Relaxed structures from a DFT study of Zn on Si's site near the interface of amorphous SiO2 on amorphous InGaZnO4

They can include metastable forms and reference structures, such as a clean host or a free molecule. Learned potentials proposed many of the starting structures, and made any amorphous part.

A periodic cell (Ga20In20O150Si34Zn21), relaxed in r2SCAN:
245
Lattice="11 0 0 0 11 0 0 0 26.3236" pbc="T T T"
O 6.872 4.556 0.021
O 7.622 9.98 0.144
Si 9.317 10.085 0.068
O 4.757 10.318 0.056
O 9.765 0.563 0.364
O 6.729 1.908 0.451
O 1.545 7.514 0.524
Zn 8.857 2.153 0.619
O 4.634 3.774 0.597
Zn 0.459 5.815 0.559
Ga 6.291 0.166 0.734
O 2.163 2.536 0.726
O 2.112 10.456 0.83
In 5.402 5.825 0.937
O 9.556 6.071 0.967
O 6.637 7.499 1.153
O 10 9.071 1.164
In 8.635 7.594 1.898
Ga 0.927 8.757 1.905
Zn 3.015 3.907 1.985
O 9.063 3.298 2.143
In 1.945 1.044 2.203
O 1.096 4.786 2.171
O 6.08 10.793 2.498
O 4.314 5.447 2.695
Zn 4.655 9.396 2.72
Ga 10.711 3.666 2.824
O 2.735 8.487 2.837
O 10.965 7.531 3.091
O 6.001 2.883 3.151
O 0.742 10.261 3.175
O 0.452 2.051 3.262
O 3.553 10.956 3.345
O 3.162 2.539 3.426
Zn 7.871 2.588 3.453
O 8.161 8.57 3.658
Ga 5.585 4.552 3.789
Zn 3.693 7.029 3.764
Zn 7.487 10.344 3.825
O 7.038 5.686 3.896
Zn 0.837 5.966 3.874
In 5.08 1.238 4.037
O 8.57 0.921 4.161
Ga 2.285 9.874 4.15
O 5.154 8.262 4.292
O 10.367 4.625 4.426
In 10.652 0.658 4.609
In 9.97 8.257 4.789
Zn 6.872 7.456 4.875
O 2.423 6.208 4.96
Ga 2.571 2.216 5.163
O 6.279 10.931 5.287
O 1.729 0.573 5.41
O 4.8 4.609 5.442
In 8.421 4.981 5.369
O 7.332 3.197 5.534
O 2.651 9.079 5.722
O 10.083 10.02 5.775
O 4.242 1.841 5.934
O 8.639 6.986 5.853
Zn 5.124 9.392 5.974
O 1.839 3.633 6.084
O 0.237 7.183 6.125
O 10.161 1.946 6.218
Zn 10.905 3.741 6.205
In 7.981 1.257 6.304
Ga 3.16 4.973 6.267
Ga 1.98 7.566 6.514
Ga 5.65 3.54 6.758
O 6.26 8.005 6.947
O 9.536 4.814 7.246
In 2.121 10.559 7.288
O 3.207 6.47 7.404
Ga 10.016 6.698 7.468
O 6.208 1.893 7.561
O 4.302 10.164 7.576
O 6.613 4.927 7.669
Zn 9.959 9.98 7.719
Ga 4.627 0.978 7.752
O 3.964 3.967 7.788
O 7.938 10.697 7.865
Zn 5.377 6.538 8.047
Ga 7.491 8.841 8.037
Zn 10.556 1.79 8.214
O 9.239 8.221 8.249
O 1.702 8.672 8.217
O 8.659 2.221 8.339
O 0.384 0.058 8.381
O 2.876 1.304 8.385
Ga 2.582 3.105 8.627
Ga 8.004 3.988 8.568
O 0.412 6.228 8.721
O 0.739 3.317 8.79
Ga 7.162 1.175 9.238
In 2.332 7 9.399
O 4.49 7.541 9.508
Ga 10.816 4.738 9.59
O 5.261 0.623 9.653
O 8.967 4.994 9.814
O 6.904 8.892 9.788
In 4.853 9.549 9.804
O 6.888 3.069 9.868
Zn 1.015 9.646 9.941
O 3.385 3.115 10.382
Zn 5.233 3.836 10.475
O 10.372 10.266 10.736
O 3.247 5.729 10.753
O 6.152 5.656 10.812
O 2.955 10.132 10.758
O 7.825 0.52 10.881
In 3.246 1.132 10.976
O 1.45 8.063 11.117
In 8.468 9.443 11.063
Ga 7.972 5.793 11.208
O 9.852 2.499 11.273
O 0.489 4.974 11.293
Ga 4.721 6.687 11.359
Ga 10.623 0.869 11.644
Zn 2.321 4.276 11.583
O 8.981 7.293 11.601
In 7.834 2.482 11.739
O 1.329 1.559 11.869
O 4.761 8.47 12.059
O 5.748 2.681 12.199
In 0.249 6.896 12.326
Zn 10.405 3.883 12.547
O 7.977 4.479 12.527
In 2.694 8.938 12.755
O 3.672 1.381 13.072
O 7.587 9.32 13.073
O 9.931 0.075 13.236
O 4.469 5.636 13.15
O 5.954 0.276 13.511
Si 5.209 1.746 13.478
O 2.316 4.171 13.519
O 2.178 6.887 13.5
O 10.481 8.462 13.548
Ga 5.732 9.207 13.526
O 10.313 5.552 13.622
Zn 8.634 7.692 13.612
Zn 7.927 0.156 13.707
In 6.183 4.501 13.695
O 6.892 6.595 13.737
O 1.399 10.274 13.745
In 1.814 2.016 13.926
O 8.209 2.053 13.951
Si 3.039 5.578 13.988
Si 10.844 9.956 14.03
O 10.797 2.743 14.104
O 4.072 9.341 14.493
O 6.157 7.575 14.593
O 5.422 2.825 14.667
Si 9.397 2.609 14.918
Si 9.835 5.492 15.16
O 8.948 4.126 15.385
O 9.001 6.852 15.434
O 3.346 5.578 15.584
O 10.308 10.128 15.572
O 2.224 1.877 15.871
O 0.117 5.422 16.117
Zn 7.32 6.994 16.138
Si 4.12 9.678 16.099
O 9.644 1.642 16.195
O 5.38 10.692 16.224
O 7.883 10.768 16.483
Si 9.486 0.076 16.586
O 2.805 10.407 16.683
O 4.514 8.383 16.961
Si 2.514 0.964 17.133
O 4.531 3.851 17.149
Si 3.449 5.041 17.116
Si 6.499 0.21 17.249
O 6.346 1.811 17.434
O 6.372 6.485 17.534
Si 0.558 5.332 17.65
O 1.988 4.575 17.666
O 3.809 1.472 17.988
Si 5.002 2.56 17.987
Si 5.095 7.293 18.023
O 9.968 10.777 18.086
O 1.28 1 18.181
O 3.897 6.201 18.159
O 0.678 6.858 18.207
O 10.456 4.534 18.529
O 6.391 10.494 18.7
Si 10.939 0.704 19
O 10.064 2.031 19.31
O 5.563 8.08 19.386
O 5.369 3.045 19.493
Si 1.204 7.338 19.648
O 2.583 8.189 19.559
Si 10.266 3.547 19.795
Si 5.773 9.611 19.904
O 0.149 8.311 20.412
O 4.273 10.032 20.38
O 0.286 10.957 20.375
O 3.078 3.854 20.478
O 1.471 6.016 20.527
O 0.586 3.555 20.709
Si 4.665 3.808 20.714
O 9.025 4.044 20.728
O 5.141 5.355 20.851
Si 3.284 8.851 20.87
Si 1.769 4.547 21.097
O 6.668 9.779 21.235
Si 0.55 9.648 21.264
O 4.002 7.677 21.746
O 2.099 9.529 21.73
O 4.954 3.024 22.093
Si 4.956 6.412 22.061
Si 8.78 3.915 22.321
O 6.445 6.921 22.381
O 7.528 2.952 22.607
O 10.722 9.776 22.62
O 1.898 4.727 22.694
O 8.844 7.992 22.845
Si 6.68 10.332 22.778
O 5.999 0.796 22.911
O 10.143 3.407 23.02
Si 6.077 2.393 23.055
O 8.48 5.363 23.053
O 8.257 10.562 23.118
Si 7.791 6.842 23.225
O 4.344 5.587 23.343
Si 9.373 9.435 23.39
O 6.011 9.307 23.811
Si 2.895 5.077 23.902
O 5.749 2.857 24.575
Si 10.562 3.437 24.589
O 2.334 6.364 24.733
O 0.737 2.355 24.826
O 2.961 3.715 24.793
O 7.512 6.899 24.832
O 9.694 9.398 24.967
O 2.99 0.938 25.134
O 2.827 9.105 25.085
O 10.899 4.933 25.167
O 9.129 3.175 25.342
Si 2.245 2.385 25.436
In 8.691 5.266 25.639
In 6.16 8.462 25.64
Si 2.742 7.593 25.712
Si 3.154 10.492 25.905
Si 5.941 3.216 26.137
O 4.292 7.288 26.19

A periodic cell (Ga20In20O150Si34Zn21, charge -1, net moment 1 μB), relaxed in r2SCAN:
245
Lattice="11 0 0 0 11 0 0 0 26.3236" pbc="T T T"
O 4.74 10.327 0.042
O 7.606 9.992 0.13
Si 9.3 10.087 0.081
O 9.748 0.562 0.396
O 6.713 1.921 0.425
O 1.514 7.515 0.517
Zn 8.831 2.152 0.641
O 4.615 3.781 0.591
Zn 0.442 5.804 0.584
Ga 6.275 0.18 0.711
O 2.139 2.536 0.711
O 2.094 10.473 0.791
In 5.391 5.832 0.947
O 9.537 6.044 0.99
O 6.646 7.492 1.151
O 9.971 9.055 1.164
In 8.637 7.577 1.933
Ga 0.891 8.735 1.919
Zn 2.986 3.908 1.978
In 1.899 1.035 2.182
O 9.029 3.264 2.182
O 1.066 4.773 2.192
O 6.059 10.803 2.465
O 4.293 5.436 2.684
Zn 4.607 9.408 2.664
O 2.667 8.48 2.825
Ga 10.677 3.658 2.853
O 5.999 2.88 3.134
O 10.919 7.497 3.087
O 0.724 10.279 3.12
O 0.437 2.051 3.286
O 3.512 10.944 3.293
O 3.152 2.532 3.396
Zn 7.858 2.543 3.509
Zn 3.652 7.028 3.732
O 8.161 8.575 3.686
Ga 5.566 4.541 3.781
Zn 7.399 10.318 3.848
O 7.026 5.672 3.888
Zn 0.796 5.943 3.931
In 5.028 1.241 3.981
Ga 2.242 9.883 4.146
O 8.562 0.845 4.205
O 5.122 8.254 4.183
O 10.313 4.607 4.45
In 10.653 0.63 4.622
Zn 6.813 7.44 4.833
In 9.962 8.21 4.817
O 2.42 6.208 4.949
Ga 2.558 2.239 5.14
O 6.14 10.912 5.234
O 1.773 0.575 5.365
O 4.779 4.624 5.431
In 8.369 4.991 5.409
O 7.305 3.171 5.525
O 2.684 9.053 5.696
O 10.603 9.875 5.759
O 4.252 1.907 5.901
O 8.6 7.008 5.882
Zn 5.01 9.363 5.911
O 1.799 3.655 6.018
O 0.241 7.059 6.117
Zn 10.872 3.694 6.238
In 7.964 1.262 6.324
O 10.158 1.89 6.25
Ga 3.131 4.968 6.26
Ga 1.966 7.558 6.52
Ga 5.587 3.513 6.74
O 6.169 7.925 6.801
O 9.505 4.795 7.247
In 2.027 10.525 7.248
O 3.21 6.46 7.402
O 8.134 10.451 7.361
Ga 10.063 6.639 7.516
O 6.149 1.835 7.565
O 6.585 4.908 7.622
Zn 10.016 9.888 7.634
O 4.262 10.145 7.563
Ga 4.53 0.962 7.684
O 3.909 3.941 7.772
Ga 7.517 8.739 7.775
Zn 5.317 6.536 8.009
O 1.683 8.625 8.198
O 2.789 1.295 8.255
Zn 10.46 1.722 8.29
O 8.555 2.213 8.314
O 9.25 8.14 8.274
O 0.347 0.015 8.416
Ga 2.543 3.065 8.645
Ga 7.972 4.012 8.572
O 0.466 6.151 8.727
O 0.69 3.263 8.758
Ga 6.919 1.4 9.296
In 2.358 6.962 9.437
O 4.489 7.533 9.52
O 6.868 8.975 9.48
Ga 10.83 4.683 9.612
O 5.104 0.681 9.667
In 4.837 9.559 9.731
O 8.99 4.947 9.811
O 6.813 3.183 9.903
Zn 1.032 9.615 9.969
O 3.325 3.064 10.388
Zn 5.161 3.934 10.591
O 7.767 0.544 10.658
O 3.372 5.649 10.746
In 8.458 9.457 10.741
O 2.94 10.093 10.747
O 10.39 10.219 10.771
O 6.217 5.702 10.882
In 3.246 1.091 11.041
O 1.434 7.991 11.121
O 9.833 2.375 11.286
O 0.497 4.919 11.303
Ga 8.029 5.696 11.27
Ga 4.776 6.709 11.414
Zn 2.32 4.283 11.598
O 9.023 7.194 11.617
Ga 10.632 0.783 11.748
In 7.819 2.314 11.825
O 1.334 1.478 11.937
O 4.749 8.463 12.114
O 5.737 2.71 12.226
In 0.151 6.883 12.35
Zn 10.328 3.828 12.519
O 8.062 4.324 12.526
O 7.477 9.344 12.502
In 2.703 8.879 12.793
O 3.673 1.384 13.124
O 4.565 5.656 13.192
O 9.911 10.973 13.306
O 5.982 0.321 13.438
Si 5.215 1.758 13.498
O 2.411 4.166 13.528
O 2.204 6.854 13.47
Zn 8.415 7.89 13.528
Ga 5.785 9.37 13.493
O 10.393 5.437 13.642
O 10.394 8.377 13.644
In 6.32 4.437 13.838
O 1.373 10.143 13.798
Zn 7.922 10.838 13.922
O 8.21 1.852 13.999
In 1.823 2.068 13.956
Si 3.106 5.591 13.982
O 10.782 2.661 14.062
O 6.815 6.438 14.055
Si 10.817 9.858 14.105
O 4.103 9.364 14.504
O 5.452 2.792 14.717
O 7.058 9.089 14.847
Si 9.401 2.501 14.905
Si 9.72 5.439 15.104
O 8.769 6.726 15.241
O 8.906 4.02 15.32
O 3.373 5.65 15.583
O 10.274 10.069 15.648
O 2.231 2.001 15.906
Zn 7.069 7.501 15.865
Si 4.137 9.783 16.088
O 9.745 1.614 16.22
O 10.924 5.51 16.171
O 5.346 10.852 16.266
O 2.796 10.511 16.639
Si 9.519 0.07 16.668
O 7.912 10.887 16.677
O 4.468 8.514 17.013
Si 2.525 1.05 17.14
Si 3.445 5.131 17.118
O 4.495 3.911 17.168
Si 6.481 0.305 17.305
O 6.405 6.683 17.336
O 6.352 1.911 17.484
O 1.953 4.72 17.629
Si 0.487 5.412 17.652
O 3.809 1.54 18.021
Si 4.992 2.634 18.004
Si 5.137 7.381 17.974
O 1.305 1.093 18.204
O 3.956 6.269 18.153
O 0.597 6.93 18.238
O 10.06 10.765 18.151
O 10.463 4.558 18.572
O 6.308 10.591 18.756
Si 10.989 0.747 19.036
O 10.066 2.045 19.345
O 5.591 8.11 19.383
O 5.356 3.111 19.514
O 2.54 8.192 19.605
Si 1.133 7.39 19.678
Si 10.267 3.564 19.821
Si 5.747 9.637 19.922
O 0.385 0.035 20.421
O 0.104 8.393 20.439
O 4.245 10.02 20.428
O 3.064 3.979 20.455
O 1.352 6.062 20.566
O 0.582 3.566 20.748
Si 4.643 3.859 20.727
O 9.014 4.061 20.741
O 5.184 5.377 20.9
Si 3.259 8.84 20.911
Si 1.737 4.603 21.106
Si 0.554 9.706 21.3
O 6.649 9.794 21.256
O 3.984 7.665 21.776
O 2.086 9.507 21.798
O 4.882 3.034 22.096
Si 4.967 6.43 22.101
Si 8.749 3.936 22.327
O 6.443 6.969 22.423
O 7.47 3.004 22.599
O 10.695 9.865 22.634
O 1.905 4.765 22.7
O 8.855 8.026 22.849
Si 6.65 10.352 22.792
O 5.972 0.821 22.902
Si 6.026 2.417 23.045
O 10.098 3.404 23.035
O 8.478 5.391 23.058
Si 7.806 6.875 23.238
O 8.222 10.586 23.151
O 4.36 5.595 23.38
Si 9.36 9.477 23.402
O 5.975 9.338 23.833
Si 2.899 5.087 23.915
O 5.707 2.87 24.566
Si 10.54 3.438 24.598
O 2.334 6.366 24.749
O 0.719 2.356 24.812
O 2.946 3.716 24.788
O 7.538 6.933 24.845
O 9.695 9.422 24.974
O 2.981 0.946 25.104
O 2.817 9.104 25.072
O 10.885 4.934 25.171
Si 2.228 2.385 25.423
O 9.116 3.176 25.367
In 8.68 5.274 25.648
In 6.155 8.469 25.65
Si 2.726 7.603 25.723
Si 3.14 10.501 25.881
Si 5.917 3.229 26.125
O 4.276 7.309 26.218
O 6.846 4.572 26.317

A periodic cell (Ga20In20O150Si34Zn21, charge -1, net moment 1 μB), relaxed in r2SCAN:
245
Lattice="11 0 0 0 11 0 0 0 26.3236" pbc="T T T"
O 6.851 4.539 0.008
O 4.732 10.3 0.05
O 7.602 9.956 0.146
Si 9.296 10.065 0.083
O 9.734 0.545 0.392
O 6.703 1.885 0.415
O 1.522 7.483 0.518
Zn 8.823 2.141 0.623
O 4.614 3.746 0.584
Zn 0.425 5.787 0.579
Ga 6.269 0.145 0.722
O 2.14 2.504 0.725
O 2.086 10.435 0.805
In 5.381 5.799 0.935
O 9.52 6.036 0.979
O 6.623 7.47 1.145
O 9.98 9.041 1.168
In 8.616 7.574 1.909
Ga 0.913 8.722 1.912
Zn 2.981 3.882 1.98
In 1.901 1.005 2.201
O 9.03 3.238 2.183
O 1.052 4.74 2.179
O 6.061 10.769 2.482
O 4.291 5.407 2.682
Zn 4.625 9.37 2.714
O 2.706 8.457 2.834
Ga 10.68 3.618 2.856
O 5.995 2.845 3.15
O 10.949 7.478 3.084
O 0.739 10.249 3.132
O 0.429 2.012 3.296
O 3.517 10.925 3.315
O 3.13 2.533 3.434
Zn 7.858 2.506 3.502
O 8.164 8.56 3.669
Ga 5.558 4.514 3.779
Zn 3.658 6.994 3.757
O 7.019 5.635 3.885
Zn 0.804 5.913 3.906
Zn 7.41 10.297 3.873
In 5.04 1.204 4
O 8.565 0.83 4.232
Ga 2.249 9.849 4.161
O 5.136 8.209 4.254
O 10.361 4.546 4.479
In 10.656 0.609 4.652
In 9.959 8.176 4.802
O 2.417 6.138 4.938
Zn 6.832 7.409 4.871
Ga 2.577 2.218 5.18
O 6.149 10.877 5.264
O 1.777 0.56 5.38
O 4.777 4.594 5.441
In 8.398 4.963 5.38
O 7.313 3.153 5.538
O 2.667 9.006 5.709
O 8.577 6.978 5.836
O 10.615 9.835 5.75
O 4.284 1.907 5.903
Zn 5.034 9.311 5.973
O 0.2 7.003 6.119
O 1.882 3.578 6.249
O 10.151 1.879 6.282
Zn 10.899 3.676 6.302
Ga 3.171 4.992 6.292
In 7.971 1.257 6.357
Ga 1.901 7.536 6.54
Ga 5.649 3.517 6.729
O 6.223 7.945 6.93
O 9.49 4.782 7.245
In 2.031 10.494 7.26
O 8.211 10.482 7.403
O 3.032 6.397 7.452
O 6.168 1.824 7.579
O 6.646 4.929 7.586
Ga 10.056 6.607 7.552
Zn 10.079 9.82 7.636
O 4.259 10.15 7.572
Ga 4.536 0.967 7.654
O 4.037 3.929 7.895
Ga 7.539 8.829 7.866
O 2.78 1.292 8.176
O 1.583 8.622 8.189
Zn 10.414 1.679 8.326
Zn 5.673 6.616 8.349
O 9.241 8.116 8.274
O 0.349 0.01 8.425
O 8.537 2.236 8.398
Ga 2.447 3.052 8.486
Ga 8.006 4.043 8.547
O 0.609 3.257 8.757
O 0.413 6.132 8.802
Ga 6.855 1.474 9.371
In 2.314 6.973 9.436
O 4.367 7.644 9.472
O 6.88 9.114 9.573
O 5.071 0.723 9.671
Ga 10.825 4.652 9.711
O 6.668 3.316 9.842
O 8.989 4.964 9.836
In 4.797 9.613 9.775
Zn 4.898 4.148 9.889
Zn 0.985 9.663 10.011
O 3.196 3.072 10.258
O 6.279 6.117 10.366
O 3.521 5.591 10.642
O 2.871 10.156 10.737
O 7.752 0.714 10.776
O 10.373 10.387 10.803
In 8.451 9.597 10.868
In 3.252 1.155 11
Ga 7.971 5.933 11.106
O 1.417 7.997 11.127
O 9.863 2.578 11.339
Ga 4.823 6.782 11.336
O 0.569 4.978 11.372
Zn 2.403 4.274 11.572
O 8.954 7.393 11.582
In 7.816 2.674 11.712
Ga 10.656 0.95 11.776
O 1.369 1.599 11.916
O 4.77 8.577 11.989
O 5.805 2.562 12.273
O 7.689 4.655 12.374
In 0.164 6.875 12.425
Zn 10.512 3.884 12.663
In 2.703 8.943 12.752
O 7.624 9.603 12.755
O 3.715 1.258 13.079
O 4.694 5.747 13.127
O 9.995 0.138 13.364
O 2.273 6.855 13.422
Si 5.229 1.697 13.533
O 2.546 4.179 13.49
Zn 8.45 7.958 13.547
O 10.444 8.494 13.488
Ga 5.781 9.319 13.499
Zn 7.975 0.306 13.6
O 10.08 5.496 13.64
O 5.996 0.262 13.707
O 1.413 10.231 13.793
O 8.319 2.191 13.947
In 6.242 4.398 13.873
Si 3.222 5.62 13.928
In 1.949 2.01 13.966
O 10.951 2.63 14.07
Si 10.854 9.927 14.08
O 6.559 7.853 14.236
O 4.063 9.332 14.476
O 5.309 2.767 14.738
Si 9.587 2.505 14.958
O 7.651 5.334 15.086
Si 9.408 5.494 15.177
O 8.917 7.138 15.336
O 3.55 5.643 15.52
O 10.29 9.927 15.624
O 9.383 3.9 15.688
O 2.276 1.939 15.926
Zn 6.999 7.059 15.862
O 9.787 1.418 16.13
O 10.746 5.828 16.144
Si 4.089 9.672 16.077
O 5.362 10.651 16.284
O 2.779 10.434 16.641
O 7.881 10.733 16.58
Si 9.5 10.917 16.623
O 4.378 8.376 16.975
Si 3.425 5.096 17.055
Si 2.524 0.97 17.153
O 4.41 3.824 17.163
Si 6.483 0.199 17.286
O 6.315 1.809 17.432
O 1.868 4.777 17.392
Si 0.418 5.511 17.543
O 6.432 6.722 17.53
O 3.808 1.44 18.049
Si 4.971 2.56 17.983
Si 5.071 7.343 18.028
O 9.996 10.706 18.139
O 1.282 0.993 18.189
O 3.926 6.181 18.155
O 0.64 6.964 18.254
O 10.468 4.604 18.514
O 6.349 10.533 18.764
Si 10.937 0.71 18.998
O 10.068 2.059 19.245
O 5.454 8.118 19.431
O 5.369 3.09 19.473
O 2.564 8.219 19.626
Si 10.27 3.579 19.734
Si 1.173 7.386 19.695
Si 5.731 9.634 19.947
O 0.289 0.022 20.411
O 3.061 3.909 20.418
O 0.128 8.364 20.473
O 4.253 10.073 20.482
O 1.427 6.053 20.568
O 0.574 3.567 20.682
Si 4.646 3.844 20.684
O 9.026 4.043 20.695
O 5.123 5.386 20.865
Si 3.263 8.878 20.937
Si 1.749 4.567 21.073
Si 0.535 9.708 21.3
O 6.658 9.767 21.267
O 3.966 7.692 21.817
O 2.076 9.564 21.793
O 4.916 3.039 22.062
Si 4.935 6.428 22.085
Si 8.768 3.922 22.282
O 6.424 6.942 22.403
O 7.497 2.98 22.571
O 10.687 9.848 22.646
O 1.909 4.694 22.676
O 8.832 8.014 22.845
Si 6.647 10.342 22.796
O 5.974 0.814 22.89
Si 6.047 2.412 23.019
O 10.112 3.4 23.013
O 8.479 5.376 23.014
Si 7.79 6.849 23.212
O 8.216 10.575 23.169
O 4.34 5.575 23.361
Si 9.349 9.458 23.405
O 5.963 9.334 23.837
Si 2.885 5.055 23.895
O 5.727 2.87 24.544
Si 10.534 3.425 24.581
O 2.312 6.34 24.723
O 0.71 2.344 24.823
O 2.936 3.696 24.795
O 7.516 6.894 24.822
O 9.682 9.391 24.98
O 2.966 0.919 25.118
O 2.809 9.078 25.076
O 10.87 4.921 25.164
O 9.106 3.158 25.344
Si 2.22 2.364 25.431
In 8.67 5.256 25.632
In 6.142 8.44 25.637
Si 2.719 7.567 25.705
Si 3.132 10.471 25.89
Si 5.918 3.201 26.113
O 4.271 7.263 26.187

A periodic cell (Ga20In20O150Si34Zn21, charge +2), relaxed in HSE06:
245
Lattice="11 0 0 0 11 0 0 0 26.3236" pbc="T T T"
O 6.877 4.584 0.074
Si 9.305 10.111 0.059
O 4.724 10.355 0.065
O 7.613 10 0.158
O 9.752 0.586 0.345
O 6.704 1.934 0.43
Zn 8.851 2.186 0.536
Zn 0.448 5.853 0.546
O 1.56 7.535 0.527
O 4.627 3.813 0.582
Ga 6.267 0.189 0.709
O 2.155 2.538 0.72
O 2.095 10.464 0.834
In 5.389 5.853 0.926
O 9.55 6.101 0.996
O 6.654 7.504 1.109
O 10 9.109 1.161
In 8.628 7.654 1.855
Ga 0.937 8.801 1.877
Zn 3.021 3.909 1.962
O 9.106 3.274 2.119
In 1.933 1.057 2.196
O 1.088 4.791 2.164
O 6.067 10.83 2.485
O 4.343 5.466 2.703
Zn 4.636 9.438 2.695
Ga 10.732 3.658 2.823
O 2.754 8.517 2.828
O 0.006 7.573 3.096
O 6.019 2.891 3.207
O 0.748 10.294 3.167
O 0.486 2.066 3.312
O 3.162 2.58 3.45
Zn 7.884 2.557 3.376
O 3.532 10.994 3.363
O 8.173 8.583 3.643
Zn 3.692 7.051 3.748
Ga 5.582 4.564 3.801
Zn 0.843 5.977 3.827
Zn 7.48 10.364 3.8
O 7.043 5.669 3.931
In 5.07 1.251 4.028
Ga 2.276 9.876 4.133
O 8.572 0.937 4.184
O 5.159 8.286 4.277
O 10.4 4.593 4.459
In 10.65 0.667 4.616
Zn 6.88 7.459 4.819
In 9.975 8.247 4.767
O 2.426 6.195 4.951
Ga 2.566 2.217 5.163
In 8.462 4.98 5.342
O 6.277 10.965 5.274
O 1.713 0.596 5.437
O 4.808 4.614 5.479
O 7.344 3.237 5.61
O 2.593 9.079 5.711
O 10.12 10.002 5.748
O 8.647 6.979 5.842
O 4.243 1.868 5.93
Zn 5.15 9.415 5.939
O 0.221 7.165 6.126
Zn 10.91 3.722 6.245
Ga 3.174 4.989 6.249
In 7.961 1.27 6.299
O 10.146 1.931 6.252
O 1.904 3.595 6.252
Ga 1.96 7.553 6.488
Ga 5.713 3.55 6.743
O 6.257 8.03 6.949
O 9.5 4.821 7.293
In 2.069 10.543 7.267
O 3.171 6.441 7.406
Ga 9.982 6.71 7.45
O 4.274 10.184 7.525
O 6.2 1.888 7.566
Ga 4.591 1.004 7.686
Zn 9.918 9.971 7.667
O 6.572 4.918 7.776
O 7.926 10.698 7.849
O 4.055 3.948 7.933
Zn 5.381 6.588 8.01
Ga 7.479 8.858 8.041
Zn 10.511 1.746 8.24
O 1.69 8.659 8.203
O 2.83 1.288 8.337
O 9.209 8.216 8.262
O 0.344 0.009 8.418
O 8.627 2.211 8.393
Ga 2.503 3.088 8.511
Ga 8.013 3.982 8.595
O 0.363 6.245 8.742
O 0.671 3.306 8.772
Ga 7.111 1.188 9.245
In 2.282 6.995 9.369
O 4.432 7.589 9.46
O 5.2 0.634 9.612
Ga 10.794 4.74 9.574
In 4.776 9.592 9.649
Zn 5.102 3.989 9.846
O 6.837 8.913 9.781
O 6.829 3.083 9.897
O 8.957 4.925 9.92
Zn 0.923 9.617 9.907
O 3.295 3.089 10.308
O 3.262 5.742 10.7
O 6.123 5.718 10.681
O 2.904 10.111 10.708
O 10.29 10.187 10.811
O 7.746 0.495 10.902
In 3.167 1.121 10.864
O 1.384 8.03 11.109
In 8.369 9.429 11.071
Ga 7.888 5.744 11.227
Ga 4.718 6.743 11.226
O 0.529 4.934 11.269
O 9.769 2.405 11.375
Zn 2.389 4.271 11.545
Ga 10.551 0.776 11.722
O 8.804 7.274 11.733
In 7.755 2.476 11.756
O 1.264 1.473 11.891
O 4.705 8.477 12.043
O 5.677 2.541 12.201
In 0.272 6.815 12.337
Zn 10.597 3.73 12.499
O 7.716 4.527 12.635
In 2.643 8.916 12.661
O 3.624 1.14 12.989
O 4.529 5.713 13.153
O 7.463 9.182 13.281
O 9.901 10.935 13.332
Si 5.111 1.602 13.428
Ga 5.619 9.405 13.374
O 5.982 0.225 13.454
O 2.431 4.134 13.487
O 2.185 6.854 13.458
In 5.902 4.219 13.552
O 10.317 5.421 13.56
O 10.513 8.336 13.625
Zn 8.666 7.705 13.685
O 1.401 10.168 13.777
Zn 7.94 0.086 13.89
In 1.848 1.866 13.919
O 8.238 1.996 13.991
Si 3.07 5.577 13.957
O 10.868 2.651 14.103
Si 10.859 9.839 14.104
O 4.196 9.193 14.539
O 5.221 2.63 14.658
O 6.196 7.046 14.827
Si 9.472 2.501 14.922
Si 9.911 5.351 15.102
O 6.192 5.947 15.295
O 8.916 6.643 15.35
O 9.085 4.004 15.455
O 3.389 5.606 15.55
O 10.326 9.972 15.649
O 2.237 1.646 15.843
O 0.151 5.507 16.098
Si 4.305 9.602 16.13
O 9.768 1.524 16.171
O 5.465 10.728 16.181
O 7.933 10.768 16.501
Si 9.549 10.996 16.635
O 2.974 10.248 16.757
O 4.907 8.338 16.928
Zn 8.123 6.697 16.965
Si 2.595 0.813 17.142
O 4.545 3.843 17.098
Si 3.527 5.086 17.089
Si 6.543 0.242 17.259
O 6.385 1.841 17.429
Si 0.603 5.401 17.639
O 2.055 4.705 17.656
O 3.859 1.447 17.95
O 6.672 6.488 17.881
Si 5.017 2.566 17.968
O 4.106 6.225 18.081
Si 5.312 7.302 18.117
O 10.004 10.723 18.139
O 1.368 0.813 18.188
O 0.633 6.926 18.201
O 10.488 4.574 18.476
O 6.396 10.528 18.699
Si 0.005 0.671 19.01
O 10.184 2.052 19.18
O 5.348 3.086 19.462
O 5.621 8.142 19.465
O 2.585 8.19 19.547
Si 10.318 3.549 19.736
Si 1.183 7.387 19.655
Si 5.783 9.692 19.944
O 0.28 0.013 20.438
O 0.142 8.375 20.403
O 4.261 10.057 20.366
O 3.097 3.945 20.48
O 1.418 6.043 20.498
O 9.051 3.998 20.644
O 0.62 3.574 20.663
Si 4.681 3.846 20.709
O 5.192 5.381 20.848
Si 3.287 8.862 20.858
Si 1.767 4.592 21.094
Si 0.559 9.684 21.295
O 6.67 9.902 21.258
O 3.995 7.684 21.722
O 2.111 9.54 21.721
O 4.968 3.035 22.065
Si 4.958 6.433 22.058
Si 8.793 3.948 22.246
O 6.419 6.982 22.408
O 7.537 3.003 22.557
O 1.873 4.777 22.686
O 10.751 9.783 22.659
O 8.827 8.048 22.813
Si 6.711 10.408 22.815
O 8.497 5.423 22.883
O 6.027 0.86 22.982
O 10.148 3.462 22.976
Si 6.099 2.457 23.051
O 8.293 10.62 23.12
Si 7.809 6.864 23.175
O 4.322 5.594 23.314
Si 9.377 9.465 23.392
O 6.051 9.369 23.833
Si 2.883 5.092 23.894
Si 10.539 3.499 24.55
O 5.78 2.968 24.555
O 2.345 6.371 24.747
O 0.698 2.412 24.833
O 2.937 3.723 24.773
O 7.553 6.88 24.788
O 9.664 9.397 24.972
O 2.936 0.947 25.125
O 2.817 9.122 25.084
O 10.859 4.987 25.152
O 9.097 3.239 25.287
Si 2.211 2.402 25.423
In 6.193 8.459 25.609
In 8.684 5.304 25.672
Si 2.75 7.612 25.708
Si 3.131 10.511 25.899
Si 5.941 3.261 26.131
O 4.305 7.317 26.177
